First-principles data

With r²SCAN+DMFT at 600 K with no U on the anions, we obtain for HfO$_4$V (space group P2/c) (double counting: following, bands: r2scan, kelvin: 600, wavelength: 633) a reflectance at 633 nm by DMFT of 18 %, an absorption coefficient at 633 nm by DMFT of 1.7 per μm, a photon energy at which an insulator's absorption reaches 5 per μm by DMFT of 3.3 eV and a solar absorptance of a 200 nm film by DMFT of 27.6 %.
Calculations on O$_{10}$SrTiV$_3$ (space group P$\bar{1}$) (double counting: following, bands: r2scan, kelvin: 600, wavelength: 633) with r²SCAN+DMFT at 600 K with no U on the anions yield a reflectance at 633 nm by DMFT of 13 %, an absorption coefficient at 633 nm by DMFT of 2.3 per μm, a photon energy at which an insulator's absorption reaches 5 per μm by DMFT of 1.3 eV and a solar absorptance of an insulator's 200 nm film by DMFT of 39 %.
With r²SCAN+DMFT at 600 K with no U on the anions, we obtain for CrO$_5$P (space group Pnma) (double counting: following, bands: r2scan, kelvin: 600, wavelength: 633) a reflectance at 633 nm by DMFT of 15 %, an absorption coefficient at 633 nm by DMFT of 1.9 per μm, a photon energy at which an insulator's absorption reaches 5 per μm by DMFT of 2.6 eV and a solar absorptance of an insulator's 200 nm film by DMFT of 42 %.
Calculations on Ba$_3$MgO$_9$Ru$_2$ (space group P6$_3$/mmc) (double counting: following, bands: r2scan, kelvin: 600, wavelength: 633) with r²SCAN+DMFT at 600 K with a U on the anions yield a reflectance at 633 nm by DMFT of 10 %, an absorption coefficient at 633 nm by DMFT of 0.8 per μm, a photon energy at which an insulator's absorption reaches 5 per μm by DMFT of 1.0 eV and a solar absorptance of an insulator's 200 nm film by DMFT of 49 %.